Rb2AgRhCl6 in Fm-3m, (110) surface, 10.5 Å film | HSE12s | ionization energy 7.42 eV
(11-20) CaSn2 surface in R-3m, no. 166, 4.4 Å film | PBEsol | E_vac − EF 3.43 eV
(100) TiIrCoGe surface in I-4m2, no. 119, 9.6 Å film | SevenNet-l3i5 (machine-learned potential) | surface energy per unit area 1.57 J m⁻²
(11-20) Na2SrO2 surface in P-3m1, no. 164, 11.2 Å film | HSE06 | surface energy per unit area 0.88 J m⁻²
BaSr2Zn in P4/mmm, no. 123 | MACE-MPA-0 (machine-learned potential) | C44 10.52 GPa | polycrystalline Poisson's ratio ν (Hill average) 0.255 | longitudinal wave velocity of the polycrystalline aggregate 2.943 km s⁻¹ | transverse acoustic velocity vT in polycrystalline form 1.688 km s⁻¹ | Debye temperature from elastic constants 159.1 K
Hf3ZrO8 in Pmm2, no. 25, neutral oxygen-site vacancy (site 3 of 6), 24-atom cell, from the pure elements | revTPSS (remark: doubtful: it includes the strain energy of another functional's geometry) | formation energy E_f 6.16 eV
(010) calcium zirconate surface in Cmcm, no. 63, 10.3 Å film | r2SCAN+D3(BJ) | theoretical E_gap 2.24 eV
PbGe4SeSTe3 in Cm, no. 8 | PET-OMAD-S (machine-learned potential) | average volume per atom 25.3 A^3/atom